Calculated properties

1. tetragonal Ti3Fe4Sn [P4/mmm], on the lattice of Ti3Fe4Ga: DFT-r2SCAN reflectance R at λ = 589 nm 55.61 %, n(589 nm) 4.880, extinction coefficient at 589 nm 3.066, n(193 nm) 1.341, extinction coefficient at 193 nm 2.541
2. tetragonal AgCu3 [P4/nmm]: DFT-r2SCAN reflectance R at λ = 589 nm 74.78 %, n(589 nm) 0.992, extinction coefficient at 589 nm 3.430, extinction coefficient at 193 nm 1.534
3. orthorhombic Ge5SnSe4Te2 [Pmm2]: rMS-RPBEl reflectance R at λ = 589 nm 57.79 %, n(589 nm) 4.355, extinction coefficient at 589 nm 3.549, n(193 nm) 0.786, extinction coefficient at 193 nm 2.092
4. bcc elemental chromium, -0.5% biaxial strain in the (001) plane: TPSS reflectance R at λ = 589 nm 65.10 %, n(589 nm) 4.795, extinction coefficient at 589 nm 4.624, n(193 nm) 0.649, extinction coefficient at 193 nm 2.151; vs experimental value: unstrained Cr (Im-3m): refractive index = 3.215 (at 564 nm)
5. tetragonal SrCoCdGa2 [P4/mmm]: DFT-PBEsol reflectance R at λ = 589 nm 53.89 %, n(589 nm) 4.069, extinction coefficient at 589 nm 3.098, n(193 nm) 0.863, extinction coefficient at 193 nm 1.959
6. WMoPd4 [P4/mmm], +4.5% shear strain between [001] and [110]: r2SCAN+rVV10 reflectance R at λ = 589 nm 62.52 %, n(589 nm) 2.401, extinction coefficient at 589 nm 3.749, n(193 nm) 1.086, extinction coefficient at 193 nm 2.415
7. orthorhombic Mg3YTe4 [Cmmm]: DFT (LDA) reflectance R at λ = 589 nm 26.24 %, n(589 nm) 3.072, extinction coefficient at 589 nm 0.281, n(193 nm) 1.168, extinction coefficient at 193 nm 2.358
8. Hf3GeO [Cmcm], -1.2% uniaxial strain along [100]: DFT-r2SCAN reflectance R at λ = 589 nm 49.21 %, n(589 nm) 3.136, extinction coefficient at 589 nm 2.755, n(193 nm) 1.867, extinction coefficient at 193 nm 1.839
9. tetragonal GeMg4O5 [I4/mmm], at 5 GPa: DFT-PBEsol (remark: doubtful) reflectance R at λ = 589 nm 15.15 %, extinction coefficient at 589 nm 0.483
10. tetragonal MgAu2F8 [I422]: DFT-HSE06 reflectance R at λ = 589 nm 5.655 %, n(589 nm) 1.624, extinction coefficient at 589 nm 0.000, n(193 nm) 2.225, extinction coefficient at 193 nm 0.323
11. Mo3PtB4 [Pmmm]: DFT-PBEsol reflectance R at λ = 589 nm 59.09 %, n(589 nm) 3.094, n(193 nm) 1.989
12. rhombohedral TaCu [R-3m]: DFT-PBEsol reflectance R at λ = 589 nm 68.31 %, n(589 nm) 2.729, extinction coefficient at 589 nm 4.532, n(193 nm) 1.225, extinction coefficient at 193 nm 2.121, lowest zone-center optical phonon frequency (negative if imaginary) 100.8 cm-1
13. hexagonal ordered TiP0.5Sb0.5 [P63/mmc]: DFT-PBEsol reflectance R at λ = 589 nm 42.03 %, n(589 nm) 3.085, extinction coefficient at 589 nm 2.145, n(193 nm) 1.656, extinction coefficient at 193 nm 2.433
14. tetragonal SrCoCuGa2 [P4/mmm]: DFT-r2SCAN reflectance R at λ = 589 nm 48.73 %, n(589 nm) 4.388, extinction coefficient at 589 nm 2.282, n(193 nm) 1.315, extinction coefficient at 193 nm 1.861
15. rhombohedral KRuBi2O6 [R3], -3.6% biaxial strain in the (0001) plane, other dimensions held: DFT-PBEsol reflectance R at λ = 589 nm 17.15 %, n(589 nm) 2.053, extinction coefficient at 589 nm 0.769, n(193 nm) 2.007, extinction coefficient at 193 nm 1.624
16. monoclinic ordered TiPtS1.5Se2.5 [Pm]: rev-vdW-DF2 reflectance R at λ = 589 nm 45.00 %, n(589 nm) 3.235, extinction coefficient at 589 nm 2.365, n(193 nm) 2.037, extinction coefficient at 193 nm 1.763